Simulation summary

r2SCAN ΔSCF on r2SCAN+rVV10 geometries run on F-covered AlN(0001) (3 F per 4 topmost Al), surface Al atom (bonded to 3 N, and to C of the adsorbate; 1.7 Å below the adsorbate-free surface's top heavy atom) beside intact adsorbed InMe3, adsorbate coverage of 1.00 per nm² (remark: its lab check passed, but had no case like this; the slab has an unscreened polarization field; partly dissociated, with a bond stretched by over 18%; at best metastable, as a reacted form is lower; a bond of the surface opens) finished: relaxation contribution to the Al 2p3/2 chemical shift with respect to the substrate peak = 0.06 eV